First-principles data

low-density amorphous InGaZnO₄ (5.24 g/cm³), O atom (bonded to 1 In and 2 Ga at 1.90 to 2.13 Å), pristine structure from quench run 8 by HSE06 on r2SCAN geometries (remark: such values missed their lab check; a learned potential made the glass) -> ¹⁷O quadrupole coupling C_Q (eQV_zz/h) 6.33 MHz